Computed values

At the DFT (r2SCAN) level, the (12-30) face of Tl2Si4O9 (P6_3/m) (remark: perhaps lowered by a distortion) shows a surface energy of 1.17 J/m². According to DFT (r2SCAN), Hf2Zn2N (P-3m1) has a theoretical electronic band gap of 0.00 eV. At the r2SCAN+rVV10 level, Tl2PbZrS4 (C2/c) shows a shallow-acceptor binding energy (hydrogenic effective-mass model) of 5.3 meV, an effective Bohr radius of a hydrogenic acceptor of 38.3 Å, a hydrogenic donor binding energy of 4.5 meV, an aB* of a hydrogen-like donor of 46.0 Å and a static dielectric constant for point-charge screening of 35.0. According to hybrid DFT (HSE06), Mg2WO5 (Cmcm) has a theoretical smallest direct gap of 4.29 eV and a theoretical band gap including spin-orbit coupling of 3.88 eV.